Simulation summary

TaSb₃O₇ (space group P1̄), (101̄) slab
functional: r2SCAN+rVV10
ionisation energy: 5.20 eV

Dy₂O₃ (space group P3̄m1), (0001) slab
functional: r2SCAN+rVV10
remark: 4f levels left out
ionisation energy: 6.66 eV

Pr₆IrO₁₂ (space group R3̄), (0001) slab
functional: r²SCAN
remark: 4f levels left out
ionisation energy: 5.29 eV

Mg₂Cd₂Te₃Se (space group C2), (101) slab
functional: r2SCAN+rVV10
ionisation energy: 5.94 eV

Mg2Al2Se3S2 (space group P-3m1), (0001) surface
functional: r2SCAN+rVV10
ionisation energy: 5.07 eV

Cu₂SiTe₃ (space group Cc), (010) slab
functional: r²SCAN
ionisation energy: 4.64 eV

K₂Te₃ (space group Cmc2₁), (110) slab
functional: r2SCAN+rVV10
ionisation energy: 4.56 eV

Nd2O3 (space group P-3m1), (01-11) surface
functional: r2SCAN+rVV10
remark: 4f levels left out
ionisation energy: 5.37 eV

K₂NaMoF₆ (space group Fm3̄m), (100) slab
functional: r2SCAN+U
ionisation energy: 4.24 eV

imiterite (Ag₂HgS₂), (011) slab
functional: r2SCAN+rVV10
ionisation energy: 5.64 eV

AcGaO3 (space group Pm-3m), (210) surface
functional: r²SCAN
ionisation energy: 5.43 eV

LiTlPbO₄ (space group Imma), (110) slab
functional: r²SCAN
ionisation energy: 6.23 eV